Calculated properties

Q: What does r2SCAN give for Ca5 N2 S2 (space group C2/m)?
A: The rms displacement at 298 K (Ca, a) is 0.093 Å, the rms displacement at 298 K (Ca, b) is 0.092 Å, the rms displacement at 298 K (Ca, c) is 0.098 Å, the rms displacement at 298 K (N, a) is 0.096 Å, the rms displacement at 298 K (N, b) is 0.084 Å and the rms displacement at 298 K (N, c) is 0.096 Å.

Q: What does r2SCAN+U give for Co1 Nb1 O8 Sr4 (space group Cmmm)?
A: The rms displacement at 298 K (Sr, a) is 0.081 Å, the rms displacement at 298 K (Sr, b) is 0.067 Å, the rms displacement at 298 K (Sr, c) is 0.080 Å, the rms displacement at 298 K (Co, a) is 0.049 Å, the rms displacement at 298 K (Co, b) is 0.059 Å and the rms displacement at 298 K (Co, c) is 0.049 Å.